DFT results

formula, space group, case, experiment, functional, remark, result
anti-CdI2-type Ta2C(10-10) slab, -, 8.0-Å-thick slab, -, DFT (PBEsol), -, vacuum work function 3.8 eV
NaAlSi, P4/nmm, "Ge-on-Al substitution, 1/8 substitution", -, TPSS, -, electronic density of states near the Fermi level (within about 0.4 eV) 0.157 states/eV per atom
LiH, Fm-3m, "(110) surface, 5.7 Å film", -, DFT (PBE), -, conduction band minimum below the vacuum level 1.2 eV
V2NbTa2C5, Immm, "(001) surface, 7.7 Å film", -, SevenNet-l3i5 (machine-learned potential), -, surface energy γ 2.8 J/m^2
PtSeTe(11-20) slab, P3m1, 9.8-Å-thick slab, -, DFT (PBE), -, electronic density of states near the Fermi level (within about 0.2 eV) 0.288 states/eV per atom
Hf4N3, I4/mmm, "Bi-on-Hf substitution (5-fold site), 25% Bi-doped", -, DFT (PBEsol), -, a-axis length 4.715 Å; cell length c 8.987 Å; ⟨d⟩ from the doped site to its 5 NNs 2.506 Å; volume change per atom 10.36 %
CdInAlO4, R3m, "(11-20) surface, 8.4 Å film", -, DFT (PBE), -, ionization potential (IP) 5.8 eV
TaV, Pm-3m, -, -, PW91, doubtful: it includes the strain energy of another functional's geometry, alloy formation energy referenced to the Im-3m phases of vanadium and tantalum 22.50 meV/atom
4H-SnS2, -, "two-dimensional structure, 3 ML", "SnS2 (P-3m1): ionisation energy 6.44 eV (single crystal, 300 K, slight surface contamination, possible band bending, XPS)", DFT-LDA, -, ionization potential (IP) 6.8 eV
diamond cubic Si, Fd-3m, -, "longitudinal speed of sound 8.929 km/s (298 K, quasi-isotropic), transverse speed of sound 5.5 km/s, Debye temperature 636 K (diamond, calorimetric, low-temperature limit)", rSCAN, -, longitudinal acoustic velocity (polycrystalline average) 9.046 km s⁻¹; vt (polycrystal) 5.480 km s⁻¹; Debye characteristic temperature from elastic data 663.5 K
rhombohedral K2Sn2O3, -, -, -, r2SCAN meta-GGA, -, theoretical bandgap 1.4 eV
Ti2Ni2PtSi, P21/m, -, -, PET-OMat-S (machine-learned potential), -, Debye characteristic temperature from elastic data 325.3 K
CrFeCoSi(110) slab, F-43m, 6.0-Å-thick slab, -, DFT (PBE), doubtful, net magnetic moment μ 1.2 μB/atom
SrCu2O3, Cmmm, -, -, DFT-LDA, doubtful: it includes the strain energy of another functional's geometry, ΔEf -1.6 eV atom⁻¹
TiTaCN(11-20) slab, R3m, 6.1-Å-thick slab, -, r2SCAN meta-GGA, -, electronic density of states near the Fermi level (within about 0.2 eV) 0.408 states/eV per atom
hexagonal ZnTe(11-20) slab, P6_3mc, 6.5-Å-thick slab, "ZnTe (F-43m): surface energy 0.56 J/m² ((110) face, fracture energy, fracture experiments)", DFT-LDA, doubtful: it includes the strain energy of another functional's geometry, surface energy γ 0.5 J/m^2
orthorhombic ZnGeN2, Pna21, "(100) surface, 10.9 Å film", -, DFT (PBEsol), -, conduction band minimum below the vacuum level 4.4 eV
Sn4S3Se, Pm, "two-dimensional structure, 2 ML", -, HSE06@PBE, doubtful, conduction band minimum below the vacuum level 3.3 eV
SnGeSe2, P2_1/m, "two-dimensional structure, 1 ML", -, rev-vdW-DF2, -, ΔEf -0.3 eV atom⁻¹
Ge2C3, R3m, "two-dimensional structure, 2 ML", -, DFT-LDA, doubtful, vacuum work function 4.9 eV
Hf3Ge4Si2, C222, -, -, PET-OMat-S (machine-learned potential), -, atomic volume 17 Å³/atom
BeZn2S2Se(11-20) slab, P3m1, 3.7-Å-thick slab, -, r2SCAN meta-GGA, -, surface energy γ 0.3 J/m^2
Ga2AlP3(100) slab, I-4m2, 5.8-Å-thick slab, -, DFT (PBE), -, conduction band minimum below the vacuum level 5.1 eV
β-Si3N4(0001) slab, -, 5.8-Å-thick slab, -, DFT (PBEsol), -, ionization potential (IP) 6.2 eV